Simulation summary

Calculations on Mo(CH2CHCH2)(CH2CHCH)(ads) → Mo(CH2CHCH2)(ads) + CH2CHCH(ads) on Mo(110) with rev-vdW-DF2 (remark: the barrier may be too low, as DFT didn't follow the whole path) yield a breaking Mo-C bond distance at the TS of 3.18 angstrom, a magnitude of the TS imaginary frequency with the slab atoms held fixed of 145 1/cm, a net QTAIM charge on the adsorbate in the transition state of -1.81 e and a ΔZPE‡ (forward) of -0.05 eV.
Calculations on the reaction BOC(CF3)(CHC(CF3)(O))* → hfac* + B* on Ru(0001) (hfac: hexafluoroacetylacetonate) with RPBE//rev-vdW-DF2 (remark: not checked against measurements) yield an energy of reaction with all species adsorbed separately of 0.52 eV.
Calculations on the isolated neutral Co–Ir diatomic system (spin-polarized (unrestricted), lowest state found) with scalar-relativistic MP2 (remark: unlike r2SCAN's) yield a N↑ − N↓ at 1.4 Å separation of 0.00.
Calculations on the surface reaction WOCl4* + Al* ⟶ WOCl3* + AlCl* on the W(110) slab with harmonic transition-state theory on r2SCAN+rVV10//rev-vdW-DF2 (remark: the same calculation in rev-vdW-DF2 missed its lab check on barriers; the barrier may be too low, as DFT didn't follow the whole path) yield a log10 of the site-normalized forward rate constant in s⁻¹ at unit coverages, 200 °C of 10.4, a log10 of the site-normalized forward rate constant in s⁻¹ at unit coverages, 300 °C of 10.9, a log10 of the site-normalized forward rate constant in s⁻¹ at unit coverages, 400 °C of 11.2 and a log10 of the reverse rate coefficient in s⁻¹ per surface site at 300 °C, for unit coverages of the reacting species of 0.6.
With ωB97M-V//ωB97X-D3(BJ), we obtain for gaseous HCHO (name: formaldehyde) a vertical IE of 10.84 eV and an adiabatic ionization energy (AIE) of 10.75 eV.
With r2SCAN+rVV10, we obtain for Ru(EtCp)2 adsorbed on bare rutile TiO2(110) (molecular adsorption, coverage 0.87 nm⁻²) an adsorbate charge state from Bader charge analysis (net charge, electron gain negative) of 0.10 e and a ΔE_vac on adsorption of -0.80 eV.
Calculations on an H atom (neighbours Ga at 1.58 Å (which has 3 O); nearest O at 2.44 and 2.61 Å) at an O vacancy holding one H (charge 0; as H on metal; the missing O was bonded to 1 In, 2 Ga and 1 Zn; nearest metals Ga at 1.8 Å, In at 2.5 Å, Ga at 2.6 Å, Zn at 2.6 Å and Zn at 3.3 Å) in amorphous InGaZnO4 of low density (5.53 g/cm³) with LAK on r2SCAN geometries (remark: a learned potential made the glass; it may ionize in a larger cell; this form is never the stable one in HSE06) yield an atomic s spin population ρ_s in the PAW sphere of 0.003 electrons.
With transition-state theory on ωB97M-V//r2SCAN+rVV10, we obtain for Si2H6 adsorbed on Si(110) at 1 ML H coverage (one H on every top-layer Si) (supercell area 1.25 nm², p_gas = 10 Pa) (remark: not checked against measurements) a log10 of the equilibrium site occupancy (fraction of sites) by the intact molecule at 250 °C, neglecting reactions of -8.5.